With r²SCAN, we obtain for diffusion of the interstitial H along the Σ5 (310)[001] symmetric tilt grain boundary in rock-salt TiN (remark: not checked against measurements) an energy change on moving the defect from bulk TiN to the boundary (negative if energetically favourable) of -2.56 eV.